Simulation summary

With BLYP, we obtain for YPt5 (F-43m) a V/N of 18.8 Å^3/atom.